We ran hybrid DFT (HSE06) on the tetragonal Sc₅CoAg₄ (110) surface (P4/mmm) (d_slab = 6.9 Å) (remark: doubtful) and found that its spin polarization ratio near the Fermi energy is 12.29 %.

When tetragonal KNa₂CrO₄ (I4̄2m) is calculated with DFT (r2SCAN), the spin polarization ratio near the Fermi energy is 99.93 % and the maximum local spin moment is 0.817 μB.

We ran DFT (PBEsol) on a thin (100)-oriented layer of TiCo₂Al (slab thickness of about 9 Å, indexed in the ordered cell, Al atoms nearest the surface replaced with Ga) and found that its spin polarization ratio near the Fermi energy is -21.98 % and its maximum local spin moment is 1.042 μB.

We ran WC on the orthorhombic LaYCo₂ (010) surface (Amm2) (d_slab = 4.0 Å) and found that its spin polarization ratio near the Fermi energy is -44.17 % and its maximum local spin moment is 1.168 μB.

We ran DFT (r2SCAN) on the Mn_Cr defect in cubic chromium metal (Im3̄m) (1/32 substitution) (remark: doubtful) and found that its spin polarization ratio near the Fermi energy is 20.43 %, its net spin magnetisation per cell is 0.609 μB and its maximum local spin moment is 3.336 μB.

When the In_Cu defect (site 1 of 2) in orthorhombic Cu₂ZnSnO₄ (Pmm2) (1/8 substitution) is calculated with r²SCAN+D3(BJ), the spin polarization ratio near the Fermi energy is -24.11 %, the net spin magnetisation per cell is 2.21 μB and the maximum local spin moment is 0.606 μB.

When the B_C defect (next to 3 V and 3 Zr) in trigonal Zr₃VIn₂C₂ (P3m1) (1/8 substitution) is calculated with hybrid DFT (HSE06), the spin polarization ratio near the Fermi energy is -1.13 % and the maximum local spin moment is 1.485 μB.

We ran DFT (r2SCAN) on LaVOSe2 (C2/m) and found that its spin polarization ratio near the Fermi energy is 86.94 % and its maximum local spin moment is 1.940 μB.

We ran DFT (r2SCAN) on a thin (112̄0)-oriented layer of La₂PtPd (slab thickness ca. 8 Å, Miller indices {110} in the underlying cubic lattice, Gd substitution at the outermost La positions) and found that its spin polarization ratio near the Fermi energy is 14.38 % and its maximum local spin moment is 7.141 μB.

When the trigonal MnPt₂Ni₉ (0001) surface (P3̄m1) (d_slab = 18.6 Å) is calculated with DFT (PBEsol) (remark: doubtful), the spin polarization ratio near the Fermi energy is -56.58 %.

When tetragonal CoPtO₄ (I4₁md) is calculated with DFT (r2SCAN) (remark: doubtful), the spin polarization ratio near the Fermi energy is -44.58 %.

When cubic Sr₂FeNiO₆ (Fm3̄m) is calculated with DFT (r2SCAN) (remark: doubtful), the spin polarization ratio near the Fermi energy is -15.39 %.

When the Fe_Pd defect in tetragonal Pt₅Pd (P4/mmm) (1/4 substitution) is calculated with DFT (PBEsol), the spin polarization ratio near the Fermi energy is -1.95 % and the maximum local spin moment is 3.294 μB.

We ran DFT (LDA) on Co substituting for Ir in IrPd7 (Fm-3m) (1 in 4) and found that its spin polarization ratio near the Fermi energy is -5.45 %, its net spin magnetisation per cell is 2.962 μB and its maximum local spin moment is 1.943 μB.

We ran v2-sregTM on Ag substituting for Ni (site 2 of 2) in Ni6ZnSn (P-6m2) (1 in 18) (remark: doubtful) and found that its spin polarization ratio near the Fermi energy is -22.58 % and its net spin magnetisation per cell is 2.732 μB.

We ran WC on cubic BaFeO₃ (remark: doubtful) and found that its spin polarization ratio near the Fermi energy is -18.34 %.

We ran DFT (r2SCAN) on the monoclinic Mn₃Zn₂Ga₂ (100) surface (C2/m) (d_slab = 4.5 Å) (remark: doubtful) and found that its spin polarization ratio near the Fermi energy is -47.67 %.

When the (110) surface of Ti5Mn4Co (P4/mmm) (8.3 Å film) is calculated with DFT (PBEsol) (remark: doubtful), the spin polarization ratio near the Fermi energy is -34.54 %.

When the tetragonal ZrMnGe₂ (100) surface (P4/nmm) (d_slab = 11.2 Å) is calculated with hybrid DFT (HSE06) (remark: doubtful), the spin polarization ratio near the Fermi energy is -9.92 %.

When the tetragonal ScFeAl₂ (110) surface (P4/mmm) (d_slab = 6.2 Å) is calculated with hybrid DFT (HSE06) (remark: doubtful), the spin polarization ratio near the Fermi energy is -1.31 %.

We ran DFT (r2SCAN) on Cd substituting for Cu in PdCuF6 (R-3) (1 in 4) and found that its spin polarization ratio near the Fermi energy is -99.46 %, its net spin magnetisation per cell is 3 μB and its maximum local spin moment is 0.833 μB.

When the tetragonal CoAgCu₄ (110) surface (P4mm) (d_slab = 5.5 Å) is calculated with r²SCAN+rVV10 (remark: doubtful), the spin polarization ratio near the Fermi energy is -9.70 %.

We ran HISS on a (001) film of Pt3AgCu8 (about 13 Å thick ({111} on the underlying cubic axes), with Co for the outermost Cu) (remark: doubtful) and found that its spin polarization ratio near the Fermi energy is 2.56 %.

We ran DFT (PBEsol) on the Co_Al defect in hexagonal aluminum diboride (P6/mmm) (1/18 substitution) and found that its spin polarization ratio near the Fermi energy is -11.50 % and its maximum local spin moment is 1.286 μB.

When the tetragonal NpAsS (100) surface (P4/nmm) (d_slab = 7.6 Å) is calculated with DFT (LDA), the spin polarization ratio near the Fermi energy is 83.93 % and the maximum local spin moment is 3.284 μB.

We ran hybrid DFT (HSE06) on the Fe_Pd defect in trigonal Pd₂In₃ (P3̄m1) (1/12 substitution) and found that its spin polarization ratio near the Fermi energy is 4.42 %, its net spin magnetisation per cell is 2.686 μB and its maximum local spin moment is 2.995 μB.

When the (10-11) surface of U2PN2 (P-3m1) (8.7 Å film) is calculated with DFT (LDA), the spin polarization ratio near the Fermi energy is 46.45 % and the maximum local spin moment is 1.039 μB.

When the tetragonal MnFe₂CoNi₂ (110) surface (P4/mmm) (d_slab = 6.9 Å) is calculated with SOGGA, the spin polarization ratio near the Fermi energy is -44.32 % and the maximum local spin moment is 3.832 μB.

We ran DFT (PBEsol) on P substituting for B (3-fold site) in TaMn2B4 (Immm) (1 in 20) (remark: doubtful: the average over energy may be far from the value at the Fermi level itself, and can even change the other way) and found that its spin polarization ratio near the Fermi energy is -19.51 %.

When the hexagonal Mg₂FeGa₃ (101̄0) surface (P6₃/mmc) (d_slab = 4.5 Å) is calculated with DFT (r2SCAN) (remark: doubtful), the spin polarization ratio near the Fermi energy is 7.46 %.

We ran DFT (LDA) on In substituting for Co in MnCo2Ge (Fm-3m) (1 in 16) (remark: doubtful: the average over energy may be far from the value at the Fermi level itself, and can even change the other way) and found that its spin polarization ratio near the Fermi energy is 2.90 %.

When a neutral Co-on-Nb antisite in Nb2Co3Cu (R-3m) (24-atom cell) is calculated with r²SCAN+rVV10, the spin polarization ratio near the Fermi energy is -3.91 % and the maximum local spin moment is 1.759 μB.